Relaxed structures from a DFT study of B on Ga's site at the Ga core of the 30° Shockley partial in GaAs (F-43m)

They can include metastable forms and reference structures, such as a clean host or a free molecule. Learned potentials proposed many of the starting structures, and made any amorphous part.

The defect in the dipole's cell (As288BGa287, charge +1), relaxed in r2SCAN:
576
Lattice="21.4436 -19.6645 0.9696 20.3312 19.6645 -0.8532 0 0 16.0337" pbc="T T T"
As 12.493 9.41 -0.36
Ga 28.738 10.185 -0.268
As 17.196 6.134 -0.184
As 24.155 6.12 -0.152
Ga 19.517 6.942 -0.152
Ga 26.458 6.937 -0.21
As 19.488 9.396 -0.165
As 26.429 9.385 -0.209
Ga 14.827 10.22 -0.234
Ga 21.805 10.206 -0.16
As 14.852 12.684 -0.205
Ga 24.115 13.475 -0.151
As 21.94 2.854 -0.063
Ga 17.266 3.682 -0.117
Ga 24.255 3.669 -0.082
As 21.805 12.662 -0.124
Ga 17.184 13.492 -0.135
As 24.137 15.93 -0.076
Ga 22.037 0.401 0.05
As 17.248 15.95 -0.048
Ga 19.579 16.779 -0.022
As 12.97 -0.459 0.144
Ga 15.216 0.412 0.055
Ga 26.862 -2.857 0.235
Ga 12.988 -2.922 0.29
As 29.294 -6.933 0.402
As 31.637 -3.58 0.394
Ga 10.731 -6.315 0.473
Ga 31.621 -6.064 0.496
As 10.758 -3.904 0.478
As 8.4 -7.037 0.604
Ga 6.102 -2.906 0.72
Ga 33.98 -2.782 0.863
As 6.14 -0.431 0.861
Ga 3.902 0.442 0.968
As 41.218 -0.421 1.1
Ga 38.927 0.416 1.163
As 4.216 2.885 1.203
As 34.135 -0.326 1.279
Ga 6.58 3.687 1.267
As 6.636 6.145 1.369
As 34.524 6.193 1.539
Ga 34.409 3.76 1.559
Ga 8.981 6.932 1.557
Ga 11.328 10.258 1.617
As 11.428 2.808 1.683
As 13.689 6.132 1.721
Ga 29.932 6.92 1.71
As 29.908 9.375 1.719
As 9.583 -0.626 1.766
Ga 13.745 3.675 1.798
As 27.62 6.137 1.785
Ga 16.017 6.948 1.805
As 15.999 9.406 1.783
As 22.961 9.389 1.841
Ga 18.325 10.215 1.836
Ga 25.271 10.198 1.803
As 25.264 12.65 1.834
As 30.046 -0.402 1.948
As 18.441 2.857 1.911
As 25.439 2.862 1.932
As 32.056 3.101 1.912
Ga 20.756 3.67 1.921
Ga 27.748 3.691 1.87
As 20.681 6.124 1.861
Ga 22.994 6.935 1.852
As 18.338 12.674 1.872
Ga 20.658 13.488 1.89
Ga 25.539 0.41 2.016
As 20.708 15.945 1.975
Ga 23.025 16.774 1.956
As 16.28 -0.417 2.115
As 23.235 -0.413 2.052
Ga 11.766 0.394 2.077
Ga 18.579 0.408 2.071
As 18.724 -16.785 2.207
Ga 21.037 -15.954 2.172
As 21.05 -3.681 2.192
Ga 16.41 -2.871 2.218
Ga 23.365 -2.864 2.194
As 21.106 -13.5 2.252
Ga 16.498 -12.668 2.314
Ga 23.427 -12.682 2.261
As 16.499 -10.221 2.337
As 23.451 -10.224 2.29
Ga 18.81 -9.404 2.293
Ga 25.776 -9.41 2.334
As 18.791 -6.952 2.275
As 25.77 -6.952 2.307
Ga 21.105 -6.135 2.259
As 14.117 -3.71 2.309
As 28.054 -3.672 2.283
Ga 30.371 -2.815 2.322
Ga 14.155 -6.166 2.354
Ga 28.094 -6.129 2.379
Ga 9.557 -3.015 2.409
Ga 32.147 0.691 2.386
As 30.449 -10.255 2.484
Ga 11.874 -9.456 2.472
As 11.862 -7.012 2.498
As 32.791 -6.928 2.535
Ga 7.238 -6.213 2.615
As 7.253 -3.766 2.67
Ga 7.494 0.412 2.748
Ga 35.129 -6.134 2.754
As 35.18 -3.669 2.842
Ga 37.539 -2.883 2.933
As 2.829 -0.424 2.976
Ga 0.545 0.423 3.037
As 37.775 -0.429 3.146
Ga 35.493 0.385 3.246
As 7.794 2.827 3.26
As 35.618 2.868 3.46
Ga 10.17 3.587 3.609
As 10.163 6.073 3.594
Ga 33.333 6.915 3.563
As 12.493 9.409 3.649
B 31.076 3.849 3.695
As 31.05 5.969 3.679
Ga 12.492 6.933 3.699
Ga 28.744 10.206 3.718
As 14.93 2.854 3.846
As 29.092 2.983 3.817
As 17.19 6.128 3.825
Ga 26.467 6.945 3.797
As 19.489 9.396 3.842
As 26.434 9.396 3.796
Ga 14.824 10.227 3.774
Ga 21.807 10.21 3.848
As 14.843 12.693 3.801
As 21.931 2.854 3.934
Ga 17.258 3.672 3.895
Ga 24.237 3.669 3.909
As 24.162 6.123 3.852
Ga 19.513 6.939 3.857
As 21.816 12.668 3.882
Ga 17.176 13.493 3.878
Ga 24.13 13.485 3.855
As 24.181 15.945 3.929
Ga 22.067 0.402 4.043
Ga 28.986 0.46 3.979
As 17.229 15.951 3.971
Ga 19.558 16.777 3.991
As 19.771 -0.419 4.064
As 26.687 -0.367 4.058
Ga 15.059 0.409 4.088
As 22.177 -16.781 4.173
Ga 17.578 -15.954 4.225
Ga 24.508 -15.951 4.184
As 17.576 -3.698 4.218
As 24.555 -3.665 4.22
Ga 19.879 -2.872 4.186
As 12.734 -0.438 4.199
As 17.643 -13.498 4.3
As 24.583 -13.496 4.269
Ga 19.953 -12.677 4.264
Ga 26.916 -12.683 4.333
As 19.97 -10.22 4.293
Ga 22.288 -9.401 4.29
As 15.318 -6.988 4.341
As 22.277 -6.944 4.271
Ga 17.623 -6.154 4.28
Ga 24.599 -6.125 4.295
Ga 12.941 -2.888 4.301
Ga 26.878 -2.826 4.253
As 13.021 -10.298 4.439
As 26.951 -10.221 4.351
Ga 15.326 -9.445 4.353
As 29.299 -6.929 4.409
As 31.657 -3.575 4.399
Ga 29.285 -9.403 4.461
Ga 10.672 -6.15 4.487
Ga 31.628 -6.06 4.501
As 10.638 -3.669 4.501
As 8.388 -7.008 4.604
Ga 6.171 -2.908 4.722
As 6.414 -0.442 4.819
Ga 34.027 -2.818 4.854
Ga 4.089 0.416 4.939
Ga 32.234 0.692 4.856
As 41.144 -0.421 5.128
Ga 38.855 0.42 5.202
As 4.244 2.873 5.202
As 34.356 -0.394 5.278
Ga 6.594 3.677 5.261
As 32.099 3.098 5.4
Ga 34.448 3.765 5.44
As 6.646 6.139 5.366
As 34.536 6.198 5.545
Ga 8.986 6.931 5.559
Ga 11.327 10.259 5.625
As 11.386 2.785 5.715
As 13.677 6.115 5.734
Ga 29.927 6.928 5.668
As 29.906 9.38 5.688
Ga 13.725 3.651 5.816
Ga 27.748 3.694 5.787
As 27.619 6.14 5.796
Ga 16.008 6.939 5.812
As 15.995 9.4 5.788
As 22.96 9.387 5.848
Ga 18.323 10.21 5.842
Ga 25.27 10.194 5.811
As 25.258 12.644 5.848
As 18.446 2.858 5.916
As 25.434 2.863 5.896
Ga 20.759 3.671 5.926
As 20.683 6.124 5.866
Ga 22.996 6.934 5.855
As 18.34 12.668 5.875
Ga 20.66 13.487 5.894
Ga 23.031 16.78 5.949
As 30.26 -0.332 5.964
Ga 18.598 0.408 6.041
Ga 25.5 0.411 6.041
As 20.714 15.945 5.973
As 16.305 -0.422 6.061
As 23.208 -0.415 6.072
As 18.704 -16.783 6.221
Ga 21.023 -15.952 6.187
As 21.047 -3.682 6.204
Ga 16.412 -2.876 6.21
Ga 23.36 -2.866 6.203
As 21.1 -13.497 6.262
Ga 16.504 -12.663 6.317
Ga 23.421 -12.674 6.271
As 16.503 -10.216 6.349
As 23.452 -10.217 6.298
Ga 18.812 -9.402 6.301
Ga 25.779 -9.402 6.343
As 18.79 -6.95 6.288
As 25.78 -6.941 6.314
Ga 14.16 -6.171 6.345
Ga 21.103 -6.136 6.269
As 14.12 -3.716 6.284
As 28.083 -3.647 6.289
Ga 30.407 -2.772 6.322
Ga 11.626 0.383 6.272
Ga 11.874 -9.461 6.437
As 11.865 -7.018 6.435
Ga 28.108 -6.112 6.384
As 30.451 -10.256 6.49
As 32.789 -6.928 6.545
Ga 7.232 -6.225 6.632
Ga 9.524 -3.013 6.625
As 7.226 -3.782 6.715
Ga 35.127 -6.137 6.772
As 35.169 -3.675 6.873
As 2.866 -0.416 6.914
Ga 7.35 0.432 6.949
Ga 37.52 -2.871 6.954
Ga 0.575 0.423 6.992
As 37.696 -0.41 7.203
As 9.516 -0.619 7.255
Ga 35.398 0.449 7.34
As 7.755 2.852 7.289
As 35.535 2.908 7.451
Ga 10.148 3.604 7.632
Ga 31.086 3.737 7.594
As 10.154 6.084 7.606
Ga 33.373 6.995 7.567
As 31.072 6.182 7.677
Ga 12.488 6.935 7.708
As 12.493 9.41 7.656
Ga 28.738 10.186 7.711
As 28.821 2.89 7.832
As 17.196 6.135 7.832
Ga 26.459 6.934 7.81
As 26.43 9.383 7.803
Ga 14.827 10.22 7.781
As 14.852 12.683 7.807
Ga 29.003 0.447 7.92
As 14.952 2.852 7.852
As 21.939 2.855 7.936
Ga 17.266 3.683 7.898
Ga 24.254 3.671 7.901
As 24.155 6.122 7.861
Ga 19.517 6.942 7.863
As 19.488 9.397 7.851
Ga 21.805 10.207 7.857
As 21.804 12.663 7.892
Ga 17.184 13.491 7.881
Ga 24.115 13.475 7.864
As 24.136 15.931 7.94
As 26.705 -0.406 8.033
As 17.247 15.948 7.968
Ga 19.578 16.78 7.995
As 19.732 -0.412 8.08
Ga 15.216 0.413 8.07
Ga 22.036 0.402 8.059
As 22.183 -16.782 8.173
Ga 17.532 -15.957 8.228
Ga 24.515 -15.955 8.182
As 17.565 -3.683 8.228
As 24.545 -3.682 8.225
Ga 19.871 -2.865 8.194
As 12.97 -0.459 8.159
As 17.631 -13.501 8.31
As 24.585 -13.499 8.269
Ga 19.944 -12.683 8.274
Ga 26.92 -12.694 8.334
As 19.966 -10.226 8.301
Ga 22.284 -9.408 8.299
As 22.273 -6.952 8.279
Ga 17.621 -6.138 8.29
Ga 24.594 -6.137 8.302
Ga 12.988 -2.922 8.303
Ga 26.865 -2.854 8.254
As 13.03 -10.222 8.447
As 26.951 -10.229 8.357
Ga 15.338 -9.411 8.362
As 15.314 -6.959 8.352
As 29.294 -6.933 8.417
As 31.644 -3.583 8.413
Ga 29.283 -9.409 8.467
Ga 10.732 -6.315 8.484
Ga 31.622 -6.066 8.512
As 10.758 -3.904 8.492
As 8.4 -7.037 8.602
Ga 6.101 -2.906 8.736
Ga 33.997 -2.807 8.878
As 6.138 -0.43 8.877
Ga 3.9 0.442 8.984
As 41.217 -0.42 9.116
Ga 38.926 0.415 9.177
As 4.212 2.884 9.222
As 34.16 -0.367 9.304
Ga 6.577 3.686 9.285
As 6.634 6.144 9.386
Ga 34.473 3.747 9.517
As 32.176 2.994 9.646
As 34.524 6.188 9.554
Ga 8.98 6.93 9.574
Ga 11.326 10.255 9.634
As 11.429 2.808 9.7
As 13.689 6.132 9.738
Ga 29.912 6.989 9.69
As 29.896 9.427 9.711
As 9.583 -0.627 9.782
Ga 13.747 3.675 9.816
As 27.624 6.134 9.806
Ga 16.017 6.948 9.822
As 15.999 9.407 9.8
Ga 25.275 10.198 9.817
As 25.265 12.65 9.848
As 18.445 2.859 9.924
As 25.39 2.855 9.924
Ga 20.761 3.671 9.93
Ga 27.685 3.68 9.86
As 20.682 6.124 9.876
Ga 22.995 6.934 9.867
As 22.964 9.388 9.856
Ga 18.325 10.215 9.853
As 18.338 12.673 9.889
Ga 20.658 13.488 9.908
As 30.046 -0.409 9.973
Ga 25.523 0.402 10.024
As 20.707 15.945 9.993
Ga 23.023 16.775 9.973
As 16.282 -0.414 10.13
As 23.222 -0.419 10.064
Ga 11.766 0.394 10.093
Ga 18.581 0.41 10.085
As 18.697 -16.784 10.213
Ga 21.017 -15.957 10.185
As 21.046 -3.684 10.207
Ga 16.412 -2.867 10.233
Ga 23.358 -2.871 10.208
As 21.1 -13.502 10.268
Ga 16.494 -12.668 10.328
Ga 23.422 -12.685 10.278
As 23.447 -10.228 10.306
Ga 18.811 -9.405 10.308
Ga 25.773 -9.415 10.349
As 18.791 -6.952 10.291
As 25.767 -6.957 10.323
Ga 21.103 -6.138 10.274
As 14.119 -3.704 10.324
As 28.053 -3.679 10.301
Ga 30.373 -2.822 10.339
As 16.502 -10.219 10.353
Ga 14.158 -6.159 10.369
Ga 28.093 -6.135 10.395
Ga 9.558 -3.017 10.423
Ga 32.169 0.667 10.393
As 30.448 -10.257 10.501
Ga 11.879 -9.444 10.484
As 11.864 -7.001 10.512
As 32.792 -6.933 10.552
Ga 7.241 -6.218 10.623
As 7.254 -3.769 10.682
Ga 35.133 -6.148 10.773
Ga 7.493 0.41 10.765
As 35.188 -3.69 10.861
Ga 37.542 -2.888 10.951
As 2.827 -0.424 10.993
Ga 0.542 0.422 11.053
As 37.786 -0.434 11.165
Ga 35.503 0.367 11.267
As 7.794 2.825 11.276
As 35.598 2.856 11.479
Ga 10.17 3.586 11.626
As 10.163 6.072 11.611
Ga 33.38 6.988 11.578
Ga 31.085 3.833 11.707
As 31.055 6.249 11.696
Ga 12.492 6.932 11.717
As 12.493 9.408 11.666
Ga 28.74 10.218 11.735
As 17.191 6.128 11.842
Ga 26.466 6.946 11.815
As 26.434 9.397 11.813
Ga 14.824 10.224 11.794
As 14.843 12.689 11.824
As 14.935 2.856 11.863
As 28.842 2.854 11.852
Ga 17.265 3.673 11.912
Ga 24.226 3.67 11.924
As 24.161 6.124 11.869
Ga 19.514 6.938 11.874
As 19.491 9.395 11.859
Ga 21.81 10.208 11.865
As 21.818 12.667 11.899
Ga 17.176 13.491 11.896
Ga 24.133 13.485 11.871
As 24.181 15.944 11.945
Ga 28.911 0.374 11.994
As 21.924 2.853 11.95
As 17.229 15.948 11.992
Ga 19.557 16.777 12.01
As 19.769 -0.416 12.081
As 26.626 -0.425 12.073
Ga 15.061 0.411 12.105
Ga 22.065 0.402 12.059
As 22.161 -16.78 12.189
Ga 17.561 -15.964 12.246
Ga 24.498 -15.953 12.2
As 17.58 -3.689 12.235
As 24.531 -3.693 12.236
Ga 19.882 -2.869 12.202
As 12.736 -0.436 12.216
As 17.634 -13.505 12.317
As 24.579 -13.499 12.286
Ga 19.945 -12.683 12.281
Ga 26.913 -12.686 12.349
As 19.964 -10.226 12.31
Ga 22.281 -9.411 12.307
As 22.266 -6.956 12.288
Ga 17.633 -6.142 12.297
Ga 24.587 -6.146 12.312
Ga 12.943 -2.885 12.317
Ga 26.848 -2.869 12.269
As 26.948 -10.224 12.368
Ga 15.35 -9.412 12.369
As 15.329 -6.963 12.358
As 29.297 -6.934 12.425
As 31.657 -3.584 12.417
As 13.051 -10.242 12.456
Ga 29.283 -9.407 12.477
Ga 10.674 -6.145 12.504
Ga 31.627 -6.067 12.518
As 10.639 -3.665 12.517
As 8.387 -6.999 12.62
Ga 6.174 -2.915 12.738
As 6.415 -0.447 12.836
Ga 34.035 -2.844 12.87
Ga 32.251 0.665 12.883
Ga 4.089 0.413 12.955
As 41.146 -0.421 13.147
Ga 38.858 0.419 13.223
As 4.242 2.872 13.216
As 34.371 -0.43 13.294
Ga 6.593 3.676 13.276
As 6.645 6.138 13.382
Ga 34.496 3.751 13.507
As 34.533 6.192 13.563
Ga 8.985 6.931 13.575
Ga 11.327 10.258 13.642
As 11.387 2.785 13.732
As 32.216 2.976 13.701
Ga 29.906 6.997 13.723
As 29.894 9.432 13.731
Ga 13.727 3.65 13.833
Ga 27.677 3.683 13.839
As 13.677 6.115 13.751
As 27.619 6.137 13.812
Ga 16.009 6.938 13.831
As 15.996 9.398 13.807
Ga 25.272 10.195 13.829
As 18.451 2.859 13.937
As 25.384 2.854 13.935
As 20.684 6.123 13.885
Ga 22.996 6.932 13.874
As 22.963 9.385 13.867
Ga 18.324 10.209 13.86
As 25.259 12.644 13.866
As 18.341 12.667 13.893
Ga 20.662 13.486 13.91
As 30.242 -0.352 13.962
Ga 20.766 3.67 13.951
As 20.716 15.944 13.99
Ga 23.033 16.779 13.966
As 16.307 -0.42 14.079
As 23.195 -0.423 14.092
Ga 18.6 0.409 14.061
Ga 25.486 0.4 14.064
As 18.687 -16.782 14.249
Ga 21.01 -15.955 14.208
As 21.041 -3.686 14.222
Ga 16.414 -2.872 14.228
Ga 23.353 -2.873 14.221
As 21.096 -13.5 14.28
Ga 16.5 -12.665 14.335
Ga 23.417 -12.677 14.289
As 23.448 -10.221 14.316
Ga 18.812 -9.404 14.32
As 18.789 -6.951 14.306
As 25.775 -6.948 14.331
Ga 21.101 -6.139 14.287
As 14.121 -3.71 14.303
As 28.074 -3.66 14.304
Ga 30.398 -2.784 14.334
Ga 11.627 0.383 14.29
As 16.504 -10.216 14.366
Ga 25.775 -9.407 14.361
Ga 14.163 -6.163 14.364
Ga 28.104 -6.122 14.401
As 30.449 -10.257 14.507
Ga 11.879 -9.447 14.459
As 11.867 -7.006 14.455
As 32.788 -6.929 14.564
Ga 9.525 -3.014 14.644
Ga 7.235 -6.231 14.658
As 7.229 -3.787 14.735
Ga 35.125 -6.139 14.795
As 35.166 -3.675 14.903
As 2.868 -0.417 14.932
Ga 37.517 -2.873 14.973
Ga 0.578 0.422 15.01
Ga 7.351 0.431 14.965
As 37.695 -0.411 15.221
As 9.517 -0.619 15.273
As 7.756 2.852 15.304
Ga 35.399 0.456 15.352
As 35.543 2.911 15.535
Ga 10.148 3.604 15.648
As 10.154 6.084 15.622
Ga 33.371 6.995 15.585
As 31.071 6.181 15.696
Ga 12.488 6.936 15.725
Ga 31.084 3.738 15.777
Ga 29 0.44 15.924
As 14.952 2.852 15.87
As 28.816 2.884 15.852
As 26.701 -0.409 16.05
As 19.733 -0.413 16.101
As 22.186 -16.782 16.187
Ga 24.517 -15.955 16.197
As 17.565 -3.684 16.246
As 24.542 -3.683 16.243
Ga 19.871 -2.865 16.213
Ga 17.538 -15.956 16.28
As 17.632 -13.5 16.33
As 24.586 -13.499 16.285
Ga 19.946 -12.682 16.293
As 19.966 -10.225 16.32
Ga 22.284 -9.408 16.318
As 22.272 -6.953 16.297
Ga 17.621 -6.138 16.308
Ga 24.593 -6.138 16.319
Ga 26.921 -12.694 16.351
As 26.951 -10.229 16.375
Ga 15.338 -9.412 16.378
As 15.314 -6.96 16.37
As 13.029 -10.222 16.465
Ga 29.283 -9.408 16.485
